Simulation summary

MnFeZn4 [P4/mmm] by HSEsol -> D(E) averaged from about 0.2 eV below to about 0.2 eV above E$_F$ 0.252 states/eV per atom, spin polarization P close to the Fermi level -23.39 %, maximum local spin moment 4.140 μ_B
HfPSe [Immm, no. 71] by DFT (r2SCAN) -> volumetric mass density 8.455 g/cm^3, nearest-neighbor distance averaged over all atoms 2.580 Å, cell parameter a 3.573 Å, lattice parameter b 5.009 Å, cell length c 12.66 Å, average of the 8 shortest interatomic distances from the Hf site 2.739 Å
nickel oxide (NiO) [P4$_2$/mmc, no. 131] by DFT (LDA) -> D(E) averaged from about 0.4 eV below to about 0.4 eV above E$_F$ 0.515 states/eV per atom
Ag-Cu-Al compound AgCuAl$_6$ [Fm$\bar{3}$m, no. 225] by EAM (force field) -> polycrystalline longitudinal sound velocity 5.981 km s⁻¹, transverse elastic wave velocity in the polycrystal 2.893 km s⁻¹, elastic Debye temperature θ$_D$ 383.2 K
calcium mercury fluoride (Ca$_2$HgF$_6$) [Immm, no. 71], +2.4% biaxial strain in (001), no Poisson relaxation by DFT (PBEsol) -> ε$_s$ 11
As$_2$S$_2$Se [R3m, no. 160] by DFT (LDA) -> cell volume per atom 20 Å³/atom
PbSi2Ge3 [P3m1] by PET-OMAD-S (machine-learned potential) -> C$_{44}$ 22.29 GPa, isotropic Poisson ratio (VRH) 0.304, polycrystalline longitudinal sound velocity 4.142 km s⁻¹, transverse elastic wave velocity in the polycrystal 2.196 km s⁻¹, elastic Debye temperature θ$_D$ 252.4 K
sodium indium sulfide (NaInS$_2$) [R$\bar{3}$m, no. 166] by HSEsol -> calculated direct gap E$_g$,dir 2.979 eV
ZnBaSiGe$_2$ [I4mm, no. 107] by DFT (LDA) -> D(E) averaged from about 0.2 eV below to about 0.2 eV above E$_F$ 0.282 states/eV per atom
Sr4CdHgAs4 [Cm] by PET-MAD-S 1.6 (machine-learned potential) -> cell volume per atom 29 Å³/atom
Pt2Ni2CuRu3 [Fmmm], +2% biaxial strain in the (001) plane, other dimensions held by DFT (PBEsol) -> nearest-neighbor distance averaged over all atoms 2.647 Å, min. Ru–1NN distance 2.647 Å, distance from ruthenium to the furthest atom in its first coordination sphere 2.685 Å
calcium titanium fluoride (CaTiF$_6$) [Fm$\bar{3}$m, no. 225] by PET-MAD-S 1.6 (machine-learned potential) -> heat of formation -3.9 eV per atom
ordered Rb$_3$AuI$_{0.5}$Br$_{1.5}$ [C2, no. 5] by DFT (r2SCAN) -> softest optical mode frequency at q = 0 (negative if unstable) 32.09 cm^-1, one-third of the trace of the high-frequency dielectric tensor 2.807, orientationally averaged refractive index in the long-wavelength limit 1.675
Ni-Rh-Al compound Ni$_2$RhAl [P4/mmm, no. 123], in the unit cell of Pt$_2$RhAl by DFT (PBEsol) (remark: without LO-TO splitting) -> highest phonon wavenumber at q = 0 (without LO–TO splitting) 205 cm^-1
AlB2-type NbB$_2$, +1.6% (10$\bar{1}$0) biaxial strain by PET-OMAD-S (machine-learned potential) -> softest optical mode frequency at q = 0 (negative if unstable) 375.7 cm^-1
ordered Sc$_{0.5}$In$_{0.5}$N [Pmn2$_1$, no. 31] by DFT (PBEsol) -> softest optical mode frequency at q = 0 (negative if unstable) 97.46 cm^-1, one-third of the trace of the high-frequency dielectric tensor 6.959, orientationally averaged refractive index in the long-wavelength limit 2.638
cadmium tin oxide (CdSnO$_3$) [P2$_1$/m, no. 11] by DFT (LDA) (remark: doubtful) -> hole effective mass (harmonic mean over directions) 0.701 m_0
Al$_4$CdAs$_4$Se [R3m, no. 160] by DFT (r2SCAN) -> cell volume per atom 24 Å³/atom
ordered KNaS$_{0.5}$Te$_{0.5}$ [P4mm, no. 99] by DFT (PBEsol) -> shear modulus (VRH average) 11.65 GPa, polycrystalline Young's modulus (Hill) 29.49 GPa, C$_{11}$ 39.51 GPa, C$_{12}$ 6.30 GPa, C$_{13}$ 15.45 GPa
lithium strontium rhodium fluoride (LiSrRhF$_6$) [P312, no. 149] by AM05 -> cell volume per atom 14 Å³/atom
ZrGeO4 [Pmn21] by hybrid DFT (HSE06) -> calculated bandgap energy 3.8 eV
ordered Ba$_{0.5}$Sr$_{1.5}$MgSbAs [Cm, no. 8] by DFT (PBEsol) -> calculated bandgap energy 0.8 eV
ordered TiPtGe$_{0.5}$Si$_{0.5}$ [R3m, no. 160] by WC -> m$_e$* 0.55 m_0
Ca-Ni-Pd-Zn compound CaNi$_2$PdZn$_2$ [P$\bar{3}$m1, no. 164] by hybrid DFT (HSE06) -> calculated bandgap energy 0.0 eV